Computed values

At the HSE06 level, Mg on Ga's site near the interface of amorphous HfO2 on amorphous InGa3Zn2O8 (0.5 Å into the amorphous InGa3Zn2O8 from interface 2, at a site bonded to 4 O) (remark: one site in one model; involves a charge at which the stack's own anions bond to each other; this method missed its lab check; includes rebonding) shows a mass-weighted displacement ΔQ between charge states +1 and -1 of 14.7 amu^½ Å.
At the r2SCAN+rVV10 level, the etch step *RuBr + *Br → RuBr2(g) (the Ru is an adatom, and takes Br from the terrace) on Ru(10-10) with 1.1 Br/nm² on the terrace (lateral cell area of 0.92 nm²) (remark: not checked against measurements; a structure isn't fully relaxed; its electronic state is in doubt; r2SCAN+rVV10's magnetism here may be an artefact) shows an energy change of the surface reaction up to the adsorbed products, without desorption of -0.08 eV.
According to HSE06, Sn on the Si site neighboring S on the O site in alpha-quartz SiO2 in P3221 (overall spin moment 1 μB when the defect charge is +3, 0 μB when it is +2, metastable arrangement when it is +3) (remark: it has rearranged away from the named sites; one charge is never the lowest (negative U); an unsure charge correction; such energies were too low in their lab check) has a vertical PL energy, conduction band electron captured by the defect at q = +3 of 6.40 eV and a vertical valence-band-to-defect transition energy, initial charge +3 of 1.43 eV.
According to LAK on r2SCAN geometries, a Ga atom (bonded to 4 O; 2.35 Å from the defect) at an O vacancy holding two H (charge +2; as one H on metal and a hydroxyl; the missing O was bonded to 2 Ga and 1 Zn; nearest metals Ga at 1.7 Å, Zn at 2.0 Å, Ga at 2.5 Å, Zn at 2.9 Å and Ga at 3.1 Å) in amorphous Ga-Zn oxide (Ga:Zn = 2:1) (remark: such values missed their lab check; a learned potential made the glass; includes a lasting rearrangement of the glass) has a C_Q (e²qQ/h) of ⁷¹Ga of 15.0 MHz.
At the HSE06+rVV10 on r2SCAN+rVV10 geometries level, one Re atom on free-standing monolayer 1H-MoSe2 with O in place of one Se of the upper face (remark: the same calculation in r2SCAN+rVV10 missed its lab check) shows an E_ads at the most favorable site, referenced to the isolated atom, positive for binding of 3.24 eV, a transition-state energy relative to the isolated atom, for passage through the sheet of -1.32 eV, a relative energy of the deepest site (zero: adatom on pristine sheet) of -2.22 eV and a ΔE_TS for passing through the sheet (ref. adatom on pristine sheet) of -0.31 eV.
According to HSE06, Cr on the B site in Al7BN8 in Cm (alloy with an ordered atomic arrangement) has a shortest Cr–N separation, defect charge -2 of 2.15 Å and a Δr(Cr) from the lattice site, q = -2 of 0.08 Å.
At the r²SCAN level, NbAl3 in I4/mmm (D0_22, constant P = −2 GPa, tension ∥ [100], other stress components relaxed, stress and strain relative to the hydrostatic reference) (remark: past the first instability in r2SCAN) shows a transverse strain ε_[010] under an applied tensile strain of 15% of -5.2 %, a transverse strain ε_[010] under an applied tensile strain of 15.7% of -5.8 %, a transverse strain ε_[010] under an applied tensile strain of 16.2% of -6.3 %, a transverse strain ε_[010] under an applied tensile strain of 16.9% of -7.0 % and a transverse strain ε_[010] under an applied tensile strain of 17.5% of -8.6 %.
At the PBEsol ΔSCF on HSE06 geometries level, an O atom (bonded to 3 Al at 1.77 to 1.82 Å; 2.3 Å from the defect's centre; 2.8 Å into the amorphous Al2O3 from the interface) at an O vacancy (charge +1; spin moment 1 μB; 4.4 Å into the amorphous Al2O3 from the interface) in a stack of amorphous Al2O3 layer on beta-Ga2O3(-201) (remark: atoms' shifts narrowly missed their lab check; one small model of the interface; the glass has partly ordered; the mean of any spin-split line; includes this model's interface dipole) shows an O 1s CLS vs. the mean O 1s line in pristine β-Ga2O3 of 1.21 eV.
According to r²SCAN, Si_C near the interface of SiO2 on polar 4H-SiC faces, structure model 3 (interface 1: SiO2 on Si-face 4H-SiC(0001), depth in SiC: 6.4 Å, nearest neighbors of site: 4 Si) (remark: one site in one model; one charge is only metastable; the same calculation in HSE06 missed its lab check) has a defect level (+2/+1) above E_V of 4H-SiC of -0.27 eV.
At the r2SCAN+rVV10 level, a bilayer of GaSe-type Ga2SSe (Se-Ga-Ga-S from the bottom) on ZrS2 sliding from AbC AbbA to AbC BccB stacking (sites lettered from the bottom, anions in capitals, strained to a common lattice) (remark: not checked against measurements) shows a lattice parameter of 3.670 Å, a biaxial lattice strain on ZrS2 of -0.18 %, a biaxial strain of the GaSe-type Ga2SSe (Se-Ga-Ga-S from the bottom) layer of 0.16 %, a magnitude of the electrostatic potential step across a lone GaSe-type Ga2SSe layer on this lattice of 0.215 V, a Δ(V_vac,top − V_vac,bottom) of -27.7 mV and a switchable vertical polarization in 2D (half the absolute difference in areal dipole density between the two states) of 0.123 pC/m.
At the PBEsol level, Pd solute substituting for Ta at the edge dislocation with Burgers vector 1/2⟨111⟩ in Ta in Im-3m (b = 1/2⟨111⟩, line direction ⟨112⟩, slip plane (110), defect spacing of 8.0 Å along the line) (remark: the same calculation in r2SCAN missed its lab check) shows a defect–dislocation binding energy, positive for attraction of 0.30 eV.
According to LAK on r2SCAN geometries, an In atom (bonded to 6 O; 3.71 Å from the defect) at interstitial H (charge -1; as H on metal; nearest metals In at 1.7 Å, Ga at 2.6 Å, In at 2.8 Å, In at 3.0 Å and In at 3.4 Å) in In-Ga-O in the amorphous phase (In:Ga at. ratio 2:1) (remark: such values missed their lab check, which had only other elements; a learned potential made the glass; usually not the lowest form at this charge; includes a lasting rearrangement of the glass) has a ¹¹⁵In C_Q of -162 MHz.
According to r2SCAN on r2SCAN+rVV10 geometries, the adsorbed product of the step SiH2(NEt2)2 → SiH2(NEt2)* + NEt2* on clean wurtzite ZnO(10-10) (at a coverage of 0.75/nm²) (remark: the product may have lower forms) has an E_vac(with adsorbate) − E_vac(without adsorbate) of -1.06 eV.
According to r2SCAN+rVV10, a neutral B atom on In's site in clean (110) face of InAs (1.57 nm² slab cell) (remark: this method missed its lab check) has an energy change on moving the atom from the sixth layer to the top layer of -0.36 eV, a segregation energy from the sixth atomic layer to the second atomic layer, negative if favourable of -0.25 eV, an E_seg (layer 6 → layer 3), negative if favorable of -0.09 eV and an energy of the atom in the fourth layer relative to the sixth layer of -0.04 eV.
At the LAK on r2SCAN geometries level, a Ga atom (bonded to 5 O; 3.67 Å from the defect) at interstitial H (charge +1; as a hydroxyl; nearest metals Ga at 2.4 Å, Ga at 2.5 Å, Ga at 3.2 Å, Ga at 3.2 Å and In at 3.5 Å) in amorphous 2:3:1 indium-gallium-zinc oxide (remark: such values missed their lab check; a learned potential made the glass; includes a lasting rearrangement of the glass) shows a C_Q (e²qQ/h) of ⁷¹Ga of -37.1 MHz.
According to HSE06, Ba on Al's site in ScAl7N8 in Cm (an ordered alloy, on the 2a site with 4 N neighbours at a mean 1.91 Å) has a shortest Ba–N separation, defect charge +3 of 2.40 Å, a Δr(Ba) from the lattice site, q = +3 of 0.03 Å, a shortest Ba–N separation, defect charge +2 of 2.39 Å, a Δr(Ba) from the lattice site, q = +2 of 0.15 Å, a shortest Ba–N separation, defect charge +1 of 2.37 Å and a Δr(Ba) from the lattice site, q = +1 of 0.19 Å.